the gas-phase reaction Zr(NEtMe)(OMe)3 → Zr(OMe)3 + NEtMe; a collision-limit estimate on CCSD(T)//PBE0-D3(BJ) (remark: not checked against measurements); log10 of the upper limit to the high-pressure-limit rate constant (s⁻¹) at 200 °C -19.2; log10 of the upper limit to the high-pressure-limit rate constant (s⁻¹) at 300 °C -12.2; log10 of the upper limit to the high-pressure-limit rate constant (s⁻¹) at 400 °C -7.3
amorphous InGaZnO4 of low density (4.75 g/cm³), O atom (neighbours Zn at 1.89 Å (which has 4 O), In at 2.06 Å (5 O), In at 2.11 Å (5 O); H at 2.29 Å; 2.29 Å from the defect) at interstitial H (charge 0; as H on metal; nearest metals In at 2.3 Å, In at 2.5 Å, In at 2.6 Å, Ga at 2.7 Å and In at 2.8 Å); HSE06 on r2SCAN geometries (remark: a learned potential made the glass; the structure isn't a minimum in HSE06; this form is never the stable one in HSE06); site-projected s spin magnetisation (PAW sphere) 0.006 electrons; atomic p spin population (PAW sphere) 0.073 electrons
the aqueous cleavage of the Si-O bond of SiF2-O in the ring SiF2O(SiH2O)2 (a cluster model of strained SiO2) by OH⁻, 3 further explicit waters, etchant at 1 mol/L, associative path; PBE0-D3(BJ)/SMD//B3LYP-D4 (remark: this method missed its lab check; the change with temperature is unreliable); log10(k$_{Eyring}$/s⁻¹) per bond at 80 °C with 1 mol/L etchant 6.4
Mo(NH$_{2}$)F* dissociation to Mo(NH)F* and H* on the Mo/N termination of β-Mo$_{2}$N(001); RPBE//rev-vdW-DF2 (remark: this method puts whole depositions too far uphill); ΔE$_{r}$ (each adsorbed species calculated separately) -0.11 eV
CoSi$_{2}$(111) (bare, Si-Co-Si termination), F atom (in F4Mo; bonded to Mo; one of 3 alike) of reacted MoF6 (split into F4Mo (on Co and Si) and 2 × F (on Si)), adsorbate coverage of 0.91 per nm²; r2SCAN ΔSCF on r2SCAN+rVV10 geometries (remark: its lab check passed, but had no case like this; other products may be lower); E$_{B}$(F 1s) (E$_{F}$ = 0, calibrated to one experimental line) 684.32 eV
O vacancy near the interface between amorphous Al$_{2}$O$_{3}$ and bixbyite In$_{2}$O$_{3}$(001), Al$_{2}$O$_{3}$ on top, 7.2 Å into the bixbyite In2O3 from interface 2, total charge 0, reaction: the O vacancy + H2 → 2 H on its cations; HISS (remark: one path at one site in one model; an end point may not be fully relaxed; not checked against measurements); apparent activation energy relative to the separated neutral site and gas-phase H$_{2}$ 1.73 eV; E$_{FS}$ relative to neutral site + H$_{2}$(g) 0.10 eV
gaseous MgI(NH2), name: amidoiodomagnesium; binary-encounter-Bethe (BEB) theory on Hartree-Fock orbitals with an ωB97M-V threshold (remark: not checked against measurements); electron collisional ionisation rate coefficient in a Maxwellian plasma with kT_e = 2 eV 6.3e-16 m³/s; electron collisional ionisation rate coefficient in a Maxwellian plasma with kT_e = 3 eV 4.4e-15 m³/s; electron collisional ionisation rate coefficient in a Maxwellian plasma with kT_e = 5 eV 2.3e-14 m³/s; electron collisional ionisation rate coefficient in a Maxwellian plasma with kT_e = 10 eV 9.8e-14 m³/s
HF-assisted hydrolysis of the Si–Cl bond in SiH$_{3}$-Cl in aqueous solution, 3 additional explicit H₂O, etchant at 1 mol L⁻¹, associative reaction path; ωB97M-V/SMD//B3LYP-D4 (remark: this method missed its lab check; the change with temperature is unreliable); Δ‡G at 80 °C (greatest increase from the reactants or any preceding local minimum) 41.9 kJ mol⁻¹; log10(k$_{Eyring}$/s⁻¹) per bond at 80 °C with 1 mol/L etchant 6.7
SiF$_{3}$I adsorbed on the TiSi$_{2}$ (131) facet terminated by silicon and titanium (C54 structure, a axis shortest, c axis longest); optB88-vdW//rev-vdW-DF2 (remark: the same calculation in rev-vdW-DF2 missed its lab check on binding energies); harmonic-oscillator adsorption free energy at 10 Pa, 200 °C 0.27 eV; harmonic-oscillator adsorption free energy at 10 Pa, 300 °C 0.52 eV; harmonic-oscillator adsorption free energy at 10 Pa, 400 °C 0.76 eV
gas-phase reaction HfCl4 + SiH3OSiOSiH3 → Hf(SiCl(OSiH3)2)Cl3, second reactant: a molecular model of a twofold Si, which is a silylene; surface modeled: silica; transition-state theory with Eckart tunneling on ωB97M-V//ωB97X-D3(BJ) (remark: not checked against measurements; overstated, as the saddle lies below the reactants); base-10 logarithm of the limiting high-pressure rate constant k$_{∞}$ in cm³ molecule⁻¹ s⁻¹ at 100 °C -11.4; base-10 logarithm of the limiting high-pressure rate constant k$_{∞}$ in cm³ molecule⁻¹ s⁻¹ at 200 °C -12.3; base-10 logarithm of the limiting high-pressure rate constant k$_{∞}$ in cm³ molecule⁻¹ s⁻¹ at 300 °C -12.8; base-10 logarithm of the limiting high-pressure rate constant k$_{∞}$ in cm³ molecule⁻¹ s⁻¹ at 400 °C -13.2
substitutional Mo at a top-layer Ni site of the Ni-terminated δ-Ni$_{2}$Si(100) surface, cell edges b₀ < a₀ < c₀; rev-vdW-DF2; Mo z-coordinate relative to the top atoms of the clean slab (positive towards vacuum) 0.28 Å; off-centre displacement of the molybdenum atom 0.28 Å; nearest Mo–Si separation 2.44 Å; nearest Mo–Ni separation 2.63 Å; net Bader charge of Mo 0.29 e; max. host atom displacement 0.11 Å
reactant complex of the gas-phase oxidative addition RhCp + HI → RhHCpI, triplet state; ωB97X-D3(BJ); relative entropy at 298 K and 1 bar (vs. separated reactants) -113.9 J/(mol K); Hirshfeld partial charge summed over the first reactant's atoms -0.14 e; N$_{α}$ − N$_{β}$ on the first reactant fragment 1.92